First-principles data

crystal; space group; system; theory; electron affinity [eV]
NdS2Tl(11-20) surface; R-3m; 4.1 Å thick film; PBEsol+SOC; 4.25
AuC2Na(110) surface; P4/mmm; 7.9 Å thick film; PBEsol+D3; 3.74
Cs2SnZn2Te4; C2/m; (010) surface, 9.0 Å film; DFT (LDA); 3.14
As2In3P(100) surface; Imm2; 6.4 Å thick film; DFT-HSE06; 4.28